First-principles data

With scalar-relativistic MP2, we obtain for a two-atom system of uncharged Rh and Os in free space (most stable electronic state found within the spin-unrestricted approach) (remark: unlike r2SCAN's) a net number of unpaired spins at a separation of 1.8 Å of 1.
Calculations on the reaction [Ag(H2O)5]⁺ + I⁻ ⇌ [AgI(H2O)] + 4 H2O in aqueous solution with ωB97M-V/SMD//B3LYP-D4 with no outer waters (remark: this method missed its lab check; the method's mean absolute error on like measurements is 8.1 log units; a structure keeps a stray imaginary mode) yield a log10 of the association constant at 25 °C of 13.4 and a standard Gibbs energy of reaction (ΔrG°) at 25 °C of -76.7 kJ mol⁻¹.
Calculations on the elementary step MoO(NH)(OH)* → MoO(NH)* + OH* on the Mo/N termination of β-Mo2N(001) with rev-vdW-DF2 (remark: this method missed its lab check; the program warned about an electronic state) yield an activation barrier relative to the adsorbed reactant of 0.54 eV.
With PBEsol + transition-state theory with r²SCAN vibrations, we obtain for Zr3Al (Pm-3m) (0.2 at.% excess Al) (remark: the same calculation in r2SCAN missed its lab check on diffusion in compounds; leaves out a mechanism that could be faster; a lower path may exist) an activation energy for net-transport (not tracer) diffusion of Al at 300 °C of 2.85 eV, a log10 D_Al (cm²/s) at 100 °C, net transport, not tracer of -42.1, a log10 D_Al (cm²/s) at 300 °C, net transport, not tracer of -28.7 and a log10 D_Al (cm²/s) at 400 °C, net transport, not tracer of -25.0.
With harmonic transition-state theory on r²SCAN+rVV10//rev-vdW-DF2, we obtain for the reaction MoF5* + Si* → MoF4* + SiF* on Mo(110) (remark: the same calculation in rev-vdW-DF2 missed its lab check on barriers) a log10 of the forward rate constant in site⁻¹ s⁻¹ at 200 °C and unit coverages of 4.3, a log10 of the forward rate constant in site⁻¹ s⁻¹ at 300 °C and unit coverages of 5.9, a log10 of the forward rate constant in site⁻¹ s⁻¹ at 400 °C and unit coverages of 6.9 and a common logarithm of the rate constant of the back reaction in s⁻¹ per site, at 300 °C and unit coverages of -1.1.
With r²SCAN+rVV10, we obtain for the etch step (*Si)3Si• + BCl3(g) → (*Si)3SiCl + BCl2(g) (the dangling bond taking Cl from BCl3) on Si(111), with one H on each top Si atom (1.15 nm² cell) a ZPE correction to the transition-state energy relative to the separated reactants of -0.03 eV and a zero-point energy correction to the reaction energy from separated reactants to separated products of -0.04 eV.
Calculations on Al on Si's site at the stacking fault on (001) in TiSi2 (Fddd) (with a shift of 1/4[110], axes b < a < c) with RPBE on r²SCAN geometries (remark: not checked against measurements) yield an E_seg at the site nearest the fault plane, negative for binding of -0.007 eV and a minimum segregation energy among sites near the fault, negative if attractive of -0.024 eV.
Calculations on Hg on Al's site in alpha-Al2O3 (R-3c) (charge -1, atom: O with 3 Al at 1.80 to 1.91 Å, 2.5 Å from the defect) with r²SCAN ΔSCF (remark: such values missed their lab check) yield an O 1s core-level shift (CLS) referenced to the ideal bulk crystal of -1.20 eV, an O 1s BE shift due to initial-state effects, relative to the perfect lattice of -1.05 eV and a core-hole screening component of the oxygen 1s XPS chemical shift vs. the defect-free crystal of -0.15 eV.
Calculations on a Si atom (bonded to 1 F at 1.61 Å and 3 Si at 2.33 to 2.35 Å; bonded to the added F; 1.0 Å into the Si from the interface) at a Si dangling bond (backed by three Si, a model of the Pb1 centre) with added F (charge 0; 0.2 Å into the Si from the interface) in a stack of SiO2 on (001) silicon (model 3) with r²SCAN ΔSCF on HSE06 geometries (remark: atoms' shifts narrowly missed their lab check; one small model of the interface; the frozen core made Si's shifts 12% too large in test molecules) yield a Si 2p core-level shift relative to the same atom in the defect-free structure of 1.08 eV.
With TASK on r²SCAN geometries, we obtain for the (111) ISF in Ga1 Sb1 (#216) (2% in-plane biaxial tension (strain), periodic images 49 Å apart) (remark: not checked against measurements; a shift away from the gap comes only from the repetition) a calculated bandgap narrowing of -0.007 eV, a ΔE_VBM (E_VBM minus that of the perfect crystal) of -0.002 eV and a conduction-band-edge shift with respect to the defect-free crystal, ΔE_CBM of 0.005 eV.
With r²SCAN+rVV10, we obtain for a C atom (bonded to 3 H and C; one of 5 alike) of intact adsorbed Ta(OEt)5 on OH-terminated α-cristobalite SiO2(101) bearing 4.9 single Si–OH groups per square nanometer (0.61 nm⁻² coverage) a C–H bond length of 1.09 angstrom, a d_C-C of 1.52 angstrom and a height along the surface normal, measured from the adsorbate-free slab's topmost heavy atom of 1.8 angstrom.
Calculations on a single W adatom on one layer of pseudomorphic Pt on W(110) with r²SCAN+rVV10 (remark: the added element's arrangement is assumed) yield an exchange-reaction energy with a surface atom of -1.774 eV.
Calculations on a C atom (bonded to O and 2 C, and to Co of the surface; one of 2 alike) of intact adsorbed acetylacetone (enol) on clean Co(0001) (1.19 nm⁻² coverage) with r²SCAN ΔSCF on r²SCAN+rVV10 geometries (remark: not checked against measurements) yield a core-level C 1s binding-energy shift (relative to C bonded to O and 2 C in gaseous Hacac, 1.31, 1.38 and 1.49 Å from its heavy neighbours, after adding the adsorbate-free surface's work function) of -2.52 eV, an initial-state part of the C 1s shift (relative to C bonded to O and 2 C in gaseous Hacac, 1.31, 1.38 and 1.49 Å from its heavy neighbours, after adding the adsorbate-free surface's work function) of 1.01 eV and a final-state (screening) part of the C 1s shift (relative to C bonded to O and 2 C in gaseous Hacac, 1.31, 1.38 and 1.49 Å from its heavy neighbours, after adding the adsorbate-free surface's work function) of -3.53 eV.
Calculations on the carbon–carbon complex (C_O–C_O) in monoclinic HfO2 (charge -2, at a 4-fold site of O and a 3-fold site of O, C1 symmetry, local vibrational mode: the highest of 2, mainly a stretch of C-C) with RPBE at r²SCAN's lattice (remark: its lab check passed, but had no case like this) yield a mode frequency (harmonic) of 966 cm⁻¹.
Calculations on an adsorbed Ru monomer on TiN(111) with a full NH overlayer that continues the N sublattice with RPBE (remark: the same calculation in r2SCAN+rVV10 missed its lab check on metal adatoms; the adatom is metastable, as it's lower once it enters or rearranges the surface; it has partly or wholly broken a bond of the surface; an idealized termination) yield a ΔE_ads from the free atom (negative = exothermic) of -3.064 eV.
With LAK on r²SCAN geometries, we obtain for an O atom (bonded to 1 In, 1 Ga and 1 Zn; 2.46 Å from the defect) at an O vacancy holding one H (charge -1; as H on metal; the missing O was bonded to 2 In, 1 Ga and 1 Zn; nearest metals Zn at 1.6 Å, Ga at 2.2 Å, In at 2.4 Å, Ga at 3.1 Å and In at 3.3 Å) in InGaZnO4 in the amorphous phase (remark: such values missed their lab check; a learned potential made the glass; metals trap two of the electrons, and in HSE06 such forms are almost never as stable as charge +1) a ¹⁷O NMR quadrupolar coupling parameter C_Q of -3.51 MHz.